| Compound | System | Theory | Length of the newly formed Sb-Ge bond in the product [Å] | Length of the newly formed H-Ge bond in the product [Å] |
|---|---|---|---|---|
| otherwise H-covered Ge(110) | reaction SbH3(g) → SbH2* + H* (dissociative adsorption) at two bonded surface atoms (bare Ge and bare Ge), 1.36 nm² cell | r2SCAN+rVV10 | 2.66 | 1.54 |